Calculated properties

[r²SCAN+rVV10] W(110) whose terrace holds 0.9 Br atoms per nm², etch step *WBr2 + *Br → WBr3(g) (the W is an adatom, and takes Br from the terrace), A = 1.13 nm² per surface cell: r(W-Br) at the TS, bond formed = 2.62 Å, W-Br interatomic distance at the saddle point, shorter of two bonds the reaction breaks = 3.95 Å, W–Br distance at the saddle point, longer of two bonds broken by the reaction = 5.41 Å, lower bound on the imaginary frequency of the first-order saddle point = 66 cm⁻¹